Calculated properties

Q: What does PET-OMAD-S (machine-learned potential) give for C16Ca7Mg in Fmmm, #69?
A: The highest phonon frequency at q = 0 for the cell used in the calculation is 1934 cm^-1.

Task: estimate the HSE result for a GaMnNi3(0 0 1) slab in C2/c, #15 (film 8.2 angstroms in thickness).
Answer: density of states within about 0.2 eV of the Fermi energy 0.321 states/eV per atom, spin polarization near E_F -12.79 % and largest atomic spin magnetic moment 4.167 μB

Task: estimate the r²SCAN result for the (010) surface of ScHfGe4 in Amm2 (5.7 Å film).
Answer: average nearest-neighbor distance ⟨d_NN⟩ 2.654 Å and minimum nearest-neighbour distance 2.463 Å

Task: estimate the r²SCAN result for Ag substituting for Cu in Pt7Cu2 in P-31m (1 in 6).
Answer: energy of substitution 0.56 eV